Computed values

Crystal	Symmetry	System	Functional	Computed band gap [eV]
ordered Ge$_{0.5}$Si$_{2.5}$C	No. 38	at the lattice parameters of SnSi$_5$C$_2$	HSE06	0.00